* Ba3SrIrO6 [R-3c]: HSE06 calculated E_gap 1.38 eV
* NiSCl [Pmmn]: HSE06 calculated E_gap 0.22 eV
* PbCdSnBr6 [P42nm]: r²SCAN+rVV10 calculated E_gap 2.34 eV
* iron(III) hydrogen diphosphate [P21/c]: r²SCAN+U calculated E_gap 2.82 eV